Computed values

- freestanding polar orthorhombic (Pmn2_1) HfO₂ (011) slab with 3 cation layers, planes indexed in a 3.4 Å × 5.1 Å × 3.8 Å cell, no surface passivation, +/− faces refer to the polarization as cleaved: one-shot HSE06 on r²SCAN+rVV10 orbitals and geometries (remark: not checked against measurements) energy of the uncleaved crystal above the bulk monoclinic phase (space group P21/c) 136.2 meV per cation
- unsupported (111) nanosheet comprising 5 cationic layers of c-ZrO₂ (Fm-3m), adsorbates: none, symmetry: constrained: LDA on r²SCAN+rVV10 geometries (remark: not checked against measurements) energy of the uncleaved crystal above the bulk monoclinic phase (space group P21/c) 94.9 meV per cation
- T-phase (P42/nmc) Hf₀.₅Zr₀.₅O₂ (100) film with 6 layers of metal ions and vacuum on both sides, bare slab with cations ordered in alternating Hf and Zr planes, Miller indices for a 3.6 × 3.6 × 5.2 Å cell: PBEsol on r²SCAN+rVV10 geometries (remark: not checked against measurements) energy of the uncleaved crystal above the bulk monoclinic phase (space group P21/c) 106.7 meV per cation